Calculated properties

Q: What does PET-MAD-S 1.6 (machine-learned potential) give for PbCdSn2S4 in No. 12?
A: The Debye temperature from elastic wave velocities is 220.7 K.

Q: What does MACE-MPA-0 (machine-learned potential) give for neutral V(O) (site 5 of 7) in MgCd2Zn4O7 in No. 8 (42-atom cell, from the pure elements)?
A: The formation enthalpy is 3.87 eV.

Q: What does rVV10 give for a sheet of NbTi2SnS8 in C2 (1 layer)?
A: The enthalpy of formation is -0.99 eV per atom.

Task: estimate the HSE06 hybrid DFT result for Hf2AsP in No. 194.
Answer: N(E) within ~0.2 eV of EF 0.194 states/eV per atom

Task: estimate the HISS+SOC result for a TaIrCo(10-10) slab in No. 194 (3.7 Å film).
Answer: N(E) within ~0.2 eV of EF 0.540 states/eV per atom

Q: What does PET-MAD-S 1.6 (machine-learned potential) give for K2CdGeSe4 in No. 121?
A: The average volume per atom is 27.7 Å3/atom.

Task: estimate the r2SCAN meta-GGA result for Ti(Sc) (next to 3 As, 1 Ge and 2 Se) in Sc4GeAs2Se in No. 10 (12.5% Ti).
Answer: N(E) within ~0.4 eV of EF 0.288 states/eV per atom

Q: What does MS1 give for a hexagonal LaH3O3(0001) slab in No. 176 (9.5 Å film)?
A: The surface energy σ is 0.55 J/m2.

Q: What does DFT-LDA give for As(O) (next to 1 Sn and 2 Ti) in Sn2TiO4 in No. 135 (1 in 16) (remark: doubtful)?
A: The net spin magnetic moment per cell is 0.292 Bohr magnetons and the maximum local spin moment is 0.119 Bohr magnetons.

Task: estimate the DFT (PBEsol) result for B5N4As in No. 119.
Answer: N(E) within ~0.4 eV of EF 0.063 states/eV per atom

Q: What does WC give for a NiAs-type titanium monoselenide(11-20) slab (10.1 Å film) (remark: doubtful: it includes the strain energy of another functional's geometry)?
A: The surface energy σ is 1.17 J/m2.

Q: What does HISS give for MnPdS2 in No. 166?
A: The theoretical band-gap energy is 0.00 eV.

Q: What does DFT-LDA give for the (100) surface of V5Ru2 in C2/m (9.3 Å film)?
A: The N(E) within ~0.2 eV of EF is 1.109 states/eV per atom.

Q: What does HSE06 hybrid DFT give for In5GaP4Sb2 in No. 6?
A: The theoretical maximum gap around the Fermi energy is 0.281 eV and the theoretical ε(lowest unoccupied) − ε(highest occupied) is 0.281 eV.

Task: estimate the DFT-LDA result for Zn(Sb) in Cs3SbTe3 in No. 160 (1 in 4).
Answer: net spin magnetic moment per cell 0.927 Bohr magnetons and maximum local spin moment 0.202 Bohr magnetons

Q: What does DFT-LDA give for Ge substituting for Ti in AlB2-type TiB2 in P6/mmm (1 in 8)?
A: The N(E) within ~0.4 eV of EF is 0.231 states/eV per atom.